Computed values

rev-vdW-DF2 run on reaction Ru(dmbd)(CO)3* + O* → Ru(CO)3* + CH3C(CH2)C(CH2)(CH3)O* on Ru(10-11), dmbd: 2,3-dimethylbutadiene (remark: this method puts whole depositions too far uphill; a ligand is bound by another atom than usual) finished: reaction energy with each species adsorbed separately = 0.79 eV